Cl7 Ta3 (space group Cmce, No. 64) | HSE06 | theoretical band gap: 1.81 eV